DFT results

crystal; symmetry; method; result
β-gallium(III) selenide (1 3 -3) surface; No. 9; r2SCAN+rVV10; surface energy 0.6 J/m^2
Li2B (1 1 0) surface; No. 63; r²SCAN; work function Φ 2.6 eV